{"formula": "+2 charge state of the peroxide created when holes self-trap in amorphous 2:1:3 In-Ga-Zn oxide", "case": "on atoms within a few Å of an O site at the top of the valence band, originally bonded to Zn at 1.89 Å, Zn at 1.92 Å, Zn at 1.96 Å, In at 2.11 Å", "xc": "DD-PBE0", "remark": "a learned potential made the glass; not checked against measurements, and a related check on crystals missed; a single hole may be bound too weakly; one site in one model", "effective correlation energy U [eV]": -1.33}
{"formula": "a-In–Ga–Zn–O with cation ratio In:Ga:Zn = 1:3:2", "case": "Zn atom (bonded to 3 O; to 4 O without the defect; 3.48 Å from the defect) at interstitial H (charge -1; as a hydroxyl; nearest metals Ga at 2.4 Å, Ga at 2.5 Å, Ga at 2.5 Å, Ga at 2.7 Å and In at 3.3 Å)", "xc": "LAK on r2SCAN geometries", "remark": "such values missed their lab check; a learned potential made the glass; it may ionize in a larger cell; metals trap two of the electrons, and in HSE06 such forms are almost never as stable as charge +1", "quadrupole coupling C_Q of ⁶⁷Zn [MHz]": 43.8}
{"formula": "reaction Ti(N(CH3)2)2Cl2(g) + 3 SiH3N(CH3)2(g) → TiSi2(s) + 5 CH3NCH2(g) + SiCl2(g) + 7 H2(g)", "xc": "ωB97M-V with measured sublimation enthalpies and rev-vdW-DF2's formation energy of the solid", "remark": "this method missed its lab check", "reaction enthalpy at 298 K [eV]": 7.14}
{"formula": "gas-phase reaction iPr-dad → CH3CH(CH3)NCHCHN + CH3CHCH3", "case": "iPr-dad: 1,4-diisopropyl-1,4-diazabutadiene", "xc": "ωB97M-V//PBE0-D3(BJ)", "remark": "not checked against measurements", "reaction enthalpy at 298 K [kJ/mol]": 320.3}
{"formula": "clean Cu(111)", "case": "N atom (bonded to H, and to 3 Cu of the surface) of intact adsorbed NH, coverage 1.14 per nm²", "xc": "RPBE ΔSCF on r2SCAN+rVV10 geometries", "remark": "not checked against measurements", "core-level N 1s binding-energy shift (relative to N bonded to 3 H in gaseous NH3, after adding the adsorbate-free surface's work function) [eV]": -4.45}
{"formula": "a-In–Ga–Zn–O with cation ratio In:Ga:Zn = 3:1:2", "case": "O atom (bonded to 3 In and 1 Zn; 3.50 Å from the defect) at interstitial H (charge -1; as H on metal; nearest metals Zn at 1.7 Å, In at 2.0 Å, Ga at 2.9 Å, Zn at 2.9 Å and Zn at 3.2 Å)", "xc": "LAK on r2SCAN geometries", "remark": "such values missed their lab check; a learned potential made the glass; usually not the lowest form at this charge; the sign means little, as η is near 1", "quadrupole coupling C_Q of ¹⁷O [MHz]": 1.63}
{"formula": "H⁺ release from [In(C4H5O6)(H2O)5]²⁺ yielding [In(C4H4O6)(H2O)4]⁺ + H2O in water", "case": "ligand, in any protonation state: L-tartrate", "xc": "r2SCAN-D4/SMD//B3LYP-D4 with no outer waters and a literature proton hydration energy", "remark": "the same calculation in ωB97M-V/SMD missed its lab check; the method's mean absolute error on like measurements is 4.0 log units", "pKa at 25 °C": -1.6}
{"formula": "amorphous Ga-Zn oxide (Ga:Zn = 5:1)", "case": "defect-free, quenched sample 1", "xc": "HSE06 ΔSCF on r2SCAN geometries", "remark": "such values missed their lab check; a learned potential made the glass", "change in the mean binding-energy difference O 1s less Ga 2p (relative to crystalline β-Ga2O3) [eV]": -0.13, "change in the mean binding-energy difference O 1s less Zn 2p (relative to crystalline ZnO) [eV]": 0.02}
{"formula": "Mo2N", "sg": "#141", "case": "Ni diffusing by the vacancy mechanism, on Mo's site, paired with a vacancy of Mo", "xc": "r2SCAN", "remark": "this method missed its lab check; the host's order may not be its lowest; the perfect host can distort, which makes this less sure; may not be converged with the cell's size; a lower path may be missing", "activation energy of diffusion at a fixed vacancy concentration [eV]": 2.81}
{"formula": "diamond-cubic Ge", "case": "complex of a substitutional Si impurity and a substitutional Sn impurity (Si_Ge–Sn_Ge), at the measured lattice, charge 0", "xc": "r2SCAN", "Bader charge of Ge (mean over 3 atoms 3.0 Å from the defect's centre) [e]": -0.09, "Bader charge of Ge (mean over 3 atoms 3.3 Å from the defect's centre) [e]": -0.10, "Bader charge of Ge (mean over 5 atoms 4.1 Å from the defect's centre) [e]": 0.00, "Bader charge of Ge (mean over 3 atoms 5.0 Å from the defect's centre) [e]": 0.00}
{"formula": "low-density non-crystalline InGaZnO4 (mass density 4.75 g/cm³)", "case": "Zn atom (neighbours O at 1.91, 1.92 and 1.95 Å; H at 1.77 Å; nearest metal Zn at 2.90 Å; 1.69 Å from the defect) at an O vacancy holding one H (charge -1; as H on metal; the missing O was bonded to 1 In and 3 Zn; nearest metals Zn at 1.7 Å, In at 2.0 Å, Zn at 2.3 Å, Zn at 3.1 Å and Zn at 3.2 Å)", "xc": "HSE06 ΔSCF on r2SCAN geometries", "remark": "not checked against measurements; a learned potential made the glass; it may ionize in a larger cell; metals trap two of the electrons, and in HSE06 such forms are almost never as stable as charge +1; without the cell's charged background, about 0.2 eV higher per unit of positive charge", "core-level Zn 2p binding-energy shift (relative to its element's mean in the defect-free film) [eV]": 0.10}
{"formula": "uncovered Ru(0001) vs. NH2/NH-terminated amorphous Si3N4 (4.3 and 4.3 per nm² respectively)", "case": "initial uptake of tetrakis(dimethylamido)titanium after the inhibitor acetylacetone (enol) (100 Pa; a layer with a one-molecule gap in each cell wherever it stays), precursor at 10 Pa", "xc": "transition-state theory on rev-vdW-DF2//r2SCAN+rVV10 (no better than guessing on published processes)", "remark": "this method missed its lab check on sticking probabilities; first steps on ideal surfaces, not a film's selectivity; one patch of a glass that a learned potential made; the slab has a lower form; this approach missed its lab check on selectivity; uptake on Ru(0001) may be too high", "log10 of the uptake rate on Ru(0001) over that on Si3N4 (150 °C)": 4.1, "log10 of the uptake rate on Ru(0001) over that on Si3N4 (250 °C)": 2.8, "log10 of the uptake rate on Ru(0001) over that on Si3N4 (350 °C)": 1.9}
{"formula": "4H-SiC substrate with its polar faces covered by nitrided SiO2", "case": "C atom (bonded to 1 O at 1.44 Å and 3 Si at 1.92 to 1.95 Å; 0.7 Å into the 4H-SiC from the interface at the C face (000-1) of 4H-SiC) in a stack", "xc": "HSE06", "remark": "one small model of the interface", "intrinsic-atomic-orbital (IAO) charge of C (ground state) [e]": -0.54}
{"formula": "OH-terminated amorphous Al2O3 (7.2 OH nm⁻²)", "case": "reaction O-[C6H15Si]* + MoCl5 → O-MoCl4* + [C6H15Si]Cl at a full inhibitor layer of butyl(dimethylamino)dimethylsilane (bound by SiMe2(nBu)(NMe2) + H* → SiC6H15* + C2H7N; 2.7 per nm²), 1.11 nm² cell", "xc": "r2SCAN+rVV10", "remark": "not checked against measurements; one patch of a glass that a learned potential made; the slab has a lower form", "reaction energy (from the separated reactants to the adsorbed products) [eV]": -0.20}
{"formula": "a-In–Ga–Zn–O with cation ratio In:Ga:Zn = 2:2:1", "case": "O atom (bonded to 1 In, 1 Ga and 2 Zn at 1.93 to 2.15 Å), defect-free, quenched sample 5", "xc": "r2SCAN with semicore states", "remark": "such values missed their lab check; a learned potential made the glass", "quadrupole coupling C_Q of ¹⁷O [MHz]": -1.61}
{"formula": "the aqueous cleavage of the Si-O bond of Si(CH3)3-OSiH3 (a cluster model of a low-k organosilicate) by HF with HCl", "case": "3 further explicit waters, etchant at 1 mol/L, its parts already together, direct path with no adduct", "xc": "ωB97M-V/SMD//B3LYP-D4", "remark": "this method missed its lab check", "Gibbs energy of the reactant complex relative to the separated reactants (25 °C) [kJ/mol]": 26.6, "Gibbs energy of the transition state relative to the separated reactants (Si-F forms, Si-O breaks and 3 H transfers, 25 °C) [kJ/mol]": 79.8, "Gibbs energy of the product complex relative to the separated reactants (25 °C) [kJ/mol]": 11.9}
{"formula": "substitutional defect Ta_Hf in an unsupported 1T-HfS2 sheet one monolayer thick", "xc": "dielectric-dependent range-separated hybrid r2SCAN", "remark": "a charge is only barely stable", "most stable charge with Fermi level in mid gap [e]": 1, "highest stable charge [e]": 1, "lowest stable charge [e]": -2}
{"formula": "polar Pca2₁ phase of ZrO2 with 6.25 cat.% Ti", "case": "(111) film at -1% biaxial strain, one quasi-random Zr30Ti2O64 cell", "xc": "r2SCAN+rVV10", "density [g/cm³]": 6.031, "effective polar phonon frequency [cm-1]": 306}
{"formula": "monoclinic (P21/c) ZrO2 with Al on 6.25% of the cation sites, Y on 6.25% of the cation sites and compensating vacancies on 3.12% of the O sites", "case": "stress-free, one quasi-random Zr28Al2Y2O62 cell", "xc": "HSE06", "remark": "not checked against measurements", "mean optical permittivity": 4.32}
{"formula": "transition state for the oxidative addition reaction Pt(PF3)3 + HCl → PtHCl(PF3)3 in the gas phase", "case": "singlet path", "xc": "ωB97X-D3(BJ)", "magnitude of the imaginary frequency [cm-1]": 821, "total Hirshfeld charge on the first reactant's atoms [e]": 0.23}
{"formula": "MoO2Br2 on Mo(110) with 3.6 preadsorbed C2H5 per nm²", "case": "1.12 nm² cell", "xc": "optB88-vdW//rev-vdW-DF2", "remark": "the same calculation in rev-vdW-DF2 missed its lab check on clean surfaces; the layer rearranges into a higher form than its reference, and a lower one may exist", "adsorption energy (negative if bound) [eV]": -4.70}
{"formula": "surface reaction SiH2N(CH3)2* → SiHN(CH3)2* + H* on the Si-terminated MnP-type RhSi(011) surface (axes b < a < c)", "xc": "rev-vdW-DF2", "Si-H distance in the transition state (breaking bond) [Å]": 2.78, "magnitude of the transition state's imaginary frequency (rigid slab) [cm-1]": 161, "net Bader charge on the adsorbate in the transition state [e]": -0.04, "zero-point correction to the forward barrier [eV]": -0.07}
{"formula": "a free-standing (111) film of 5 cation layers cut from polar orthorhombic (Pca21) ZrO2", "case": "polar axis c, 1×2 cell, with 3 × (OH⁻ added on the positive face and H⁺ added on the negative face) per 92 Å² cell", "xc": "r2SCAN+rVV10", "remark": "not checked against measurements", "polar displacement in the film's middle as a share of the bulk's (along the bulk's direction) [%]": 126, "polar displacement of the cations relative to the anions in the film's middle (in-plane magnitude) [Å]": 0.274, "polar displacement of the cations relative to the anions in the film's middle (toward the positive face) [Å]": 0.241}
{"formula": "3C-SiC", "sg": "#216", "case": "Mn-on-Si substitution (Mn_Si), in its lowest form at each charge", "xc": "DD-r2SCAN", "remark": "not checked against measurements", "relaxation volume (charge +1, Fermi level at the valence band top) [Å³]": 1.3, "relaxation volume (charge +1, Fermi level at the conduction band bottom) [Å³]": 1.0, "slope of the formation energy with tensile biaxial strain in the (001) plane (charge +1, Fermi level at the valence band top) [meV/%]": -25, "slope of the formation energy with tensile strain under uniaxial stress along [110] (charge +1, Fermi level at the valence band top) [meV/%]": -13}